- HfV5 (space group Cmmm): AM05 electronic density of states near the Fermi level (within about 0.2 eV) 1.684 states/eV per atom
- HKS (space group P2_1/m): r2SCAN meta-GGA volume per atom 23.1 Å³/atom
- W2TiSiC4 (space group P3m1): DFT (PBEsol) enthalpy of formation 0.22 eV per atom
- BrCl3GeNa2 (space group Amm2): DFT-LDA polycrystalline shear wave velocity 1.955 km/s, elastic Debye temperature θ_D 227.0 K
- Ag2HfIn (space group Fm-3m): SCAN electronic density of states near the Fermi level (within about 0.2 eV) 0.326 states/eV per atom, ⟨v_F⟩ 7.632 10⁵ m/s
- Al2CoNi (space group P4/mmm): r2SCAN meta-GGA volume per atom 11.5 Å³/atom
- As2Ga7Sb5 (space group R3m): r2SCAN meta-GGA enthalpy of formation -0.27 eV per atom
- CuO6Sc3 (space group P-1): HSE06 hybrid DFT calculated VBM–CBM gap 2.22 eV